Computed values

r2SCAN run on tetragonal LuTeCl (P4/nmm, No. 129) finished: formation energy per atom = -1.9 eV per atom
SevenNet-0 (machine-learned potential) run on rhombohedral ordered GeS₀.₄Se₀.₆ (R3̄m, No. 166) finished: formation energy per atom = -0.2 eV per atom
mBEEF run on trigonal K₂CsBr₃ (P3̄m1, No. 164) finished: formation energy per atom = -2.1 eV per atom
HSE06 run on orthorhombic Al₂Na₂Po₃Te (Fmm2, No. 42) finished: formation energy per atom = -0.7 eV per atom